Simulation summary

According to DFT (r2SCAN), BiGaSnO5 (space group C2/c) has an electron mass (at 2° from [101]) of 0.47 m_e, an electron mass (along b) of 0.92 m_e and an electron mass (at 7° from [10−1]) of 3.5 m_e.